First-principles data

Formula, Space group, Method, Calculated smallest direct gap [eV], measured
tetragonal NaAuS2, P4/mbm, HSE06, 1.914, -
beta-white P, -, r2SCAN+D3(BJ)-ATM, 3.309, band gap 1.9 eV (fibrous red phosphorus)